DFT results

r2SCAN meta-GGA predicts that Zr2InC (Cmcm) has a net magnetic moment μ of 0.0 μ_B/atom. DFT-LDA gives NbCo2 (Fd-3m) a net magnetic moment μ of 0.0 μ_B/atom. r2SCAN meta-GGA predicts that Ca4Pt3 (I-43d) has a net magnetic moment μ of 0.0 μ_B/atom. r2SCAN+rVV10 predicts that Zn2Be8PoTe9 (Cm) has a net magnetic moment μ of 0.0 μ_B/atom. HSE06 hybrid DFT gives KBaSrYTi4O12 (Amm2) a net magnetic moment μ of 0.0 μ_B/atom. r2SCAN+rVV10 gives Li2TbYTe4 (C2/m) (remark: 4f moments left out) a net magnetic moment μ of 0.0 μ_B/atom. r2SCAN+rVV10 gives Cs8BaNi5Te10 (Cm) a net magnetic moment μ of 0.0 μ_B/atom. r2SCAN meta-GGA gives rutile CoO2 a net magnetic moment μ of 0.3 μ_B/atom. r2SCAN meta-GGA gives Y7Pt3 (P6_3mc) a net magnetic moment μ of 0.3 μ_B/atom. r2SCAN meta-GGA predicts that RaNiC2 (P4/nmm) has a net magnetic moment μ of 0.0 μ_B/atom. r2SCAN meta-GGA gives V2ZnN (P6_3/mmc) a net magnetic moment μ of 0.0 μ_B/atom. r2SCAN meta-GGA predicts that Sc4CO3 (C2/m) has a net magnetic moment μ of 0.0 μ_B/atom. r2SCAN meta-GGA gives tetragonal LaVO4 a net magnetic moment μ of 0.0 μ_B/atom. r2SCAN meta-GGA predicts that KBa7Sc4Nb4O24 (P-43m) has a net magnetic moment μ of 0.0 μ_B/atom. r2SCAN meta-GGA gives o'-P2O5 a net magnetic moment μ of 0.0 μ_B/atom. HSE06 hybrid DFT predicts that Ca12PbO13 (I4/m) has a net magnetic moment μ of 0.0 μ_B/atom. r2SCAN meta-GGA predicts that CuAl2PS2 (I-4m2) has a net magnetic moment μ of 0.0 μ_B/atom. r2SCAN meta-GGA gives YAlN2 (Pnma) a net magnetic moment μ of 0.0 μ_B/atom. r2SCAN+rVV10 gives InAl3S4 (P2/m) a net magnetic moment μ of 0.0 μ_B/atom. r2SCAN meta-GGA gives BaSrIrTaO6 (F-43m) a net magnetic moment μ of 0.0 μ_B/atom. r2SCAN meta-GGA gives CaNbGa4S (P4/nmm) a net magnetic moment μ of 0.0 μ_B/atom. r2SCAN meta-GGA gives AgRe2N4 (I-42m) a net magnetic moment μ of 0.0 μ_B/atom. r2SCAN meta-GGA predicts that Li2Sr2Mg2SiTe3 (P-3m1) has a net magnetic moment μ of 0.0 μ_B/atom. r2SCAN meta-GGA gives Ta4Si5As3 (P4mm) a net magnetic moment μ of 0.0 μ_B/atom.